Computed values

1. full-Heusler LiPd2Ge, under uniaxial strain of -3% in the [001] direction: LDA density of states within about 0.2 eV of the Fermi level 0.467 states/eV per atom, mean Fermi velocity 6.682 10⁵ m/s
2. L10 PtZn (P4/mmm), at 7.5 GPa: PBEsol+SOC density of states within about 0.2 eV of the Fermi level 0.211 states/eV per atom, mean Fermi velocity 11.11 10⁵ m/s